r2SCAN+rVV10 run on Pd2Au2MoTe5 [P312] finished: ΔH_f = -0.15 eV atom⁻¹
r2SCAN+rVV10 run on Fe2ScSbS5 [C2/m] finished: ΔH_f = -0.88 eV atom⁻¹
r2SCAN+rVV10 run on Fe2HfSe4 [R-3m] finished: ΔH_f = -0.86 eV atom⁻¹
r2SCAN+U run on Cu2GeSiO6 [Pmma] finished: ΔH_f = -1.81 eV atom⁻¹
r2SCAN+rVV10 run on Hg2CdSeS2 [Cmc2_1] finished: ΔH_f = -0.38 eV atom⁻¹
r²SCAN run on Ti4Mn6AlGe [I4mm] finished: ΔH_f = -0.23 eV atom⁻¹
r2SCAN+U run on Mn2Fe4O9 [C2/c] finished: ΔH_f = -1.79 eV atom⁻¹
r²SCAN run on NaMgHf3N5 [Cm] finished: ΔH_f = -1.64 eV atom⁻¹
r²SCAN run on InTaN [I4/mmm] finished: ΔH_f = -0.68 eV atom⁻¹
r2SCAN+U run on BaNi2SiO6 [P2_1/m] finished: ΔH_f = -2.09 eV atom⁻¹
r²SCAN run on AlGe [P-3m1] finished: ΔH_f = 0.28 eV atom⁻¹
r2SCAN+U run on MgMn2MoO6 [R3] finished: ΔH_f = -2.21 eV atom⁻¹
r2SCAN+rVV10 run on Ca3LaGaSb4 [P2_1/c] finished: ΔH_f = -1.09 eV atom⁻¹
r2SCAN+rVV10 run on LaPO4 [Pnma], spin-restricted finished: ΔH_f = -3.30 eV atom⁻¹ [observed: LaPO4 (monoclinic, P21/c): formation enthalpy = -1912.5 kJ/mol, or -3.3036 eV/atom (298 K)]
r2SCAN+U run on CuMgFeO3 [P2/m] finished: ΔH_f = -1.85 eV atom⁻¹
r2SCAN+U run on Fe2OF4 [Pmma] finished: ΔH_f = -2.36 eV atom⁻¹